Calculated properties

- 4H-CSi, S atom occupying a C lattice site paired with a vanadium atom occupying a Si lattice site, 4H polytype, charge 0, spin 3/2, on the quasi-cubic site of C and the quasi-cubic site of Si, about Cs symmetry, nucleus: Si with 4 C at 1.83 to 1.93 Å, 2.71 Å from the atom with the most spin, mean of 2 alike: HSE06 (remark: the isotropic part lacks core polarization) principal ²⁹Si hyperfine value (smallest in size) -7.66 MHz, principal ²⁹Si hyperfine value (middle in size) -8.14 MHz, principal ²⁹Si hyperfine value (largest in size) -9.15 MHz
- zinc-blende SiGe (space group F-43m), Hg on Si's site, an ordered alloy, charge +1, spin 3/2, about Td symmetry, nucleus: Si with 4 Ge at 2.40 Å, 7.87 Å from the atom with the most spin, mean of 12 alike: HSE06 (remark: the ground state is unsure; probably depends on the cell's size; sensitive to the k-mesh; the isotropic part lacks core polarization) principal ²⁹Si hyperfine value (smallest in size) -0.49 MHz, principal ²⁹Si hyperfine value (middle in size) -0.64 MHz, principal ²⁹Si hyperfine value (largest in size) -3.09 MHz
- Si-I, Au–Se defect pair (Au_Si–Se_Si), charge +2, spin 1/2, about Cs symmetry, nucleus: Si with 4 Si at 2.35 to 2.36 Å, 3.74 Å from the atom with the most spin: HSE06 (remark: the isotropic part lacks core polarization) principal ²⁹Si hyperfine value (smallest in size) -6.48 MHz, principal ²⁹Si hyperfine value (middle in size) -6.68 MHz, principal ²⁹Si hyperfine value (largest in size) -16.7 MHz
- β-Si3N4 (space group P63/m), Ir on Si's site, charge 0, spin 1/2, about Cs symmetry, nucleus: Si with 4 N at 1.69 to 1.74 Å, 3.13 Å from the atom with the most spin, mean of 2 alike: HSE06 (remark: the isotropic part lacks core polarization) principal ²⁹Si hyperfine value (smallest in size) -24.3 MHz, principal ²⁹Si hyperfine value (middle in size) -24.7 MHz, principal ²⁹Si hyperfine value (largest in size) -30.2 MHz
- α-quartz O₂Si (space group P3₂21), Al–Zr defect pair (Al_Si–Zr_Si), charge 0, spin 1/2, about C1 symmetry, nucleus: Si with 4 O at 1.60 to 1.62 Å, 4.78 Å from the atom with the most spin: HSE06 (remark: HSE06, which gave the structure, may spread the hole too far; the isotropic part lacks core polarization) principal ²⁹Si hyperfine value (smallest in size) 0.39 MHz, principal ²⁹Si hyperfine value (middle in size) 0.74 MHz, principal ²⁹Si hyperfine value (largest in size) 0.79 MHz